r2SCAN+rVV10 shifted to the HSE06 gap gives RbSnBrCl2 in No. 11 a refractive index at 589 nm (nearly perpendicular to the ab plane) of 1.88, a refractive index at 589 nm (along b) of 1.95 and a refractive index at 589 nm (at 3° from a) of 2.25.